Calculated properties

formula; space group; system; expt.; theory; remark; result
AgSbS; Pnma; -; -; PET-OMat-S (machine-learned potential); without LO-TO splitting; maximum zone-center phonon frequency (no LO-TO splitting) 328 cm^-1
LaCuSnS3; Ama2; -; -; PBEsol; -; volume per atom 22.8 Å^3/atom
NbMg4PN6; Cm; in the unit cell of Mg4AsPN6; -; PBEsol; -; computed band-gap energy 2.32 eV
titanium tantalum gallium carbide (Ti3TaGa2C2); P3m1; -; -; HSE06; -; electronic density of states near the Fermi level (within about 0.2 eV) 0.268 states/eV per atom
SrCaAlGa intermetallic; F-43m; -; -; SevenNet-0 (machine-learned potential); -; lowest zone-center optical phonon frequency (negative if imaginary) -32.54 cm^-1
W2Ta intermetallic; Cmcm; in the unit cell of W2Mo; -; optB88-vdW; -; electronic density of states near the Fermi level (within about 0.2 eV) 0.389 states/eV per atom
AuMgBi intermetallic; R-3m; -; -; PET-OMat-S (machine-learned potential); -; "arithmetic mean of the Voigt and Reuss shear moduli 15.60 GPa; Young's modulus (Voigt–Reuss–Hill average) 43.20 GPa; Poisson's ratio (Voigt–Reuss–Hill average) 0.384; longitudinal sound velocity vl (polycrystalline) 2.983 km s⁻¹; polycrystalline transverse sound velocity 1.294 km s⁻¹; Debye temperature from elastic constants 147.7 K"
gold sulfide (Au2S); Pn-3m; ε = +1.6% along [111], all other strain components zero; -; LDA; doubtful: the result may owe much to the strain of another method's geometry; computed band-gap energy 1.82 eV
CsSnF2Br; Cm; -; -; HSE06; -; computed band-gap energy 3.80 eV
Nb3Cu2 intermetallic; I4/mmm; -; -; HSE06; -; formation energy from the elements 0.04 eV/atom
CaCdOSe; P63mc; -; -; PBEsol; -; compression modulus 63 GPa
TlAl3P4; P3m1; -; -; SG4; -; formation energy from the elements -0.28 eV/atom
Sn2Cu2Y2Se5S; P1; -; -; BEEF-vdW; doubtful: this method may have relaxed the cell to another structure than the given one; conduction-band effective mass 0.56 m_e
BaMg2SbBi; P3m1; -; -; MS-B86bl; -; conduction-band effective mass 0.32 m_e
sodium indium selenide (NaInSe2); R-3m; -; -; PET-MAD-S 1.6 (machine-learned potential); -; "Tr(κL)/3 at 300 K 1.986 W/(m·K); κL (⊥ c, 300 K) 2.390 W/(m·K); lattice thermal conductivity κL along c at 300 K 1.179 W/(m·K); lattice thermal conductivity (κxx + κyy + κzz)/3 at 300 K with one isotope per element 1.998 W/(m·K)"
NaBrF2; P6_3/mmc; -; -; LDA; -; volume per atom 16.7 Å^3/atom
HfPdAgAl intermetallic; F-43m; -; -; GAM; without LO-TO splitting; maximum zone-center phonon frequency (no LO-TO splitting) 244 cm^-1
cesium potassium lead fluoride (CsKPbF6); P312; -; -; HSE06; -; computed smallest direct gap 5.873 eV
rock-salt InN; Fm-3m; -; InN (P63mc): band gap 0.7 eV (300 K, direct); HISS; doubtful; computed smallest direct gap 3.011 eV
magnesium zinc telluride (Mg2Zn3Te5); I-4m2; ε = +1.5% along [110], all other strain components zero; -; r²SCAN; -; "strain energy 1.283 meV atom⁻¹; axial stress under uniaxial loading (tensile positive) 0.886 GPa"
tin lead oxide (Sn2PbO6); Cm; -; -; PBEsol; -; "longitudinal sound velocity vl (polycrystalline) 4.692 km s⁻¹; polycrystalline transverse sound velocity 2.310 km s⁻¹; Debye temperature from elastic constants 324.3 K"
LaTiPt2Zn intermetallic; I-4m2; under biaxial strain of +0.75% in the (100) plane; -; PBEsol; -; lowest zone-center optical phonon frequency (negative if imaginary) 77.84 cm^-1
magnesium indium tin sulfide (MgIn2SnS4); I-42m; -; -; PBEsol; -; volume per atom 23.7 Å^3/atom
AlGa3As2Sb2; Pmm2; -; -; SCAN+rVV10; -; formation energy from the elements -0.24 eV/atom
lithium nickel silicide (Li2Ni3Si); R-3m; -; -; PBEsol; -; lowest zone-center optical phonon frequency (negative if imaginary) 120.3 cm^-1
Pb2Sn2SSe2Te; Pmm2; -; -; TASK; -; conduction-band effective mass 0.17 m_e
ThNa2BrCl5; Cm; -; -; rVV10; -; computed band-gap energy 4.21 eV
indium gallium arsenide (In3Ga5As8); P3m1; -; -; N12-SX; -; computed smallest direct gap 0.689 eV
CsInO2; R3m; -; -; PBEsol; -; formation energy from the elements -1.51 eV/atom
Ti3C2Ge MAX phase; -; under biaxial strain of +1.6% in the (0001) plane, other dimensions fixed; -; r²SCAN; -; "mean nearest-neighbour (NN) spacing 2.236 angstrom; shortest C–neighbor distance in the first coordination shell 2.106 angstrom; maximum first-shell bond length around carbon 2.221 angstrom"
Cu3AuSn2 intermetallic; P-3m1; -; -; PBEsol; -; "electronic density of states near the Fermi level (within about 0.2 eV) 0.349 states/eV per atom; polarization-averaged intraband plasma energy 6.786 eV; Drude ħω_p (ab-plane component) 6.862 eV; c-axis unscreened plasma energy 6.632 eV; ⟨ρλ⟩ (orientational average) 10.19 10⁻¹⁶ Ω m²; ρλ perpendicular to the c-axis 10.00 10⁻¹⁶ Ω m²"
barium manganese oxide (Ba3Mn2O5); Immm; in the unit cell of Ba3Cu2O5; -; HISS; -; "electronic density of states near the Fermi level (within about 0.2 eV) 0.098 states/eV per atom; electron spin polarization in an energy window around EF -7.81 %; maximum spin magnetic moment on a single atom 3.535 μ_B"